{"compound": "α-aluminum(III) oxide", "system": "pair made of a lanthanum-on-aluminum substitution and a carbon-on-aluminum substitution, charge +1, atom: C with 3 O at 1.29 to 1.30 Å and 1 La at 3.26 Å, part of the defect", "method": "r2SCAN ΔSCF", "remark": "such values missed their lab check; less sure, as charge may have moved towards the hole", "C 1s XPS chemical shift vs. C on the Al site (q = +1) [eV]": -0.13, "core-hole screening contribution to the C 1s binding-energy shift with respect to substitutional C_Al with charge +1 [eV]": -0.11}
{"compound": "hydroxyl-covered monoclinic HfO2(-111) with OH densities of 2.3 nm⁻² (terminal) and 2.3 nm⁻² (bridging)", "system": "C atom (in C5H13O2Si; bonded to 3 H and O; one of 2 alike) of the adsorbed product of the step O-H* + Si(nPr)(OMe)3 → O-Si(nPr)(OMe)2* + MeOH, coverage 0.76 × 10¹⁴ cm⁻²", "method": "HSE06 ΔSCF on r2SCAN+rVV10 geometries", "remark": "not checked against measurements; the product may have lower forms", "core-level C 1s binding-energy shift (relative to C bonded to 3 H and O in gaseous Si(nPr)(OMe)3, a mean over 3 such atoms) [eV]": -0.85}